First-principles data

* ZnSnO<sub>3</sub> (space group R32), biaxial ε<sub>∥</sub> = -1%, (0001) plane: rigid-ion Morse (force field) volume 11 Å³ per atom
* SnSiO<sub>4</sub> (space group Cmmm), biaxial ε<sub>∥</sub> = +2.4%, (010) plane: RPBE theoretical E<sub>g</sub> 0.7 eV
* W<sub>2</sub>V<sub>2</sub>S<sub>7</sub>Te (space group P3m1): PBE+D3(BJ) formation energy per atom -0.8 eV/atom
* HgTe (space group F-43m), on the lattice of CdTe: PBE (remark: doubtful) aggregate compressional wave velocity V<sub>P</sub> 2.678 km s⁻¹, S-wave velocity of the polycrystalline material 1.291 km s⁻¹, θ<sub>D</sub>^el 130.5 K [lab value: unstrained HgTe (F-43m): longitudinal speed of sound 2.76 km/s (298 K), Debye temperature 141.5 K]
* 1T-SnSe<sub>2</sub>, under uniaxial strain of +3% in the [1-100] direction: r2SCAN+D3(BJ) theoretical E<sub>g</sub> 0.4 eV [lab value: unstrained SnSe2 (P-3m1): band gap 1.0 eV]
* K6TaNbO16 (space group C2), -3% biaxial strain in the (001) plane: MACE-MPA-0+D3(BJ) (machine-learned potential) E<sub>strain</sub> 5.754 meV atom⁻¹, mean in-plane stress (negative in compression) -2.004 GPa
* Mn<sub>2</sub>HgSn (space group Pmmm), under biaxial strain of +4.5% in the (100) plane, other dimensions fixed: LDA average DOS within approximately ±0.4 eV of the Fermi level 0.704 states/eV per atom, highest spin moment of any atom 4.047 μB
* BeZnS<sub>2</sub> (space group R3m), biaxial ε<sub>∥</sub> = +3%, (0001) plane: AM05 volume 18 Å³ per atom